Calculated properties

calcium indate(1 0 0) (space group Fd3̄m); r2SCAN; specific surface energy 1.06 J/m^2
Ba₃Si₂As₄(0 1 0) (space group C2/c); r2SCAN (remark: on (010), next to As and Ba); H₂ dissociation barrier starting from the gas-phase molecule at the r2SCAN level 0.325 eV; energy barrier for H₂ dissociation from the molecularly adsorbed state (r²SCAN) 0.46 eV; DFT-r2SCAN transition-state energy for bond cleavage in H₂ 0.32 eV; r2SCAN dissociative adsorption energy of H₂ (adjacent fragments) 0.05 eV
CsPI3 (space group P21/c); r2SCAN+rVV10; total magnetic moment per atom 0.00 μB/atom
dizirconium carbide(101̄4) (space group R3̄m); r2SCAN; specific surface energy 1.80 J/m^2
Y6Al3O (space group Cmc21), (111) surface; r2SCAN; specific surface energy 1.10 J/m^2
In₈Al₁₆O₃₅(CO) (space group P1); r2SCAN; volumetric mass density 5.28 g/cm³; E_coh 5.65 eV atom⁻¹
CuIn2AsS2 (space group I-4m2); r2SCAN; enthalpy of formation -0.53 eV atom⁻¹
Sc₃ZrO (space group P6₃/mmc); r2SCAN; total magnetic moment per atom 0.00 μB/atom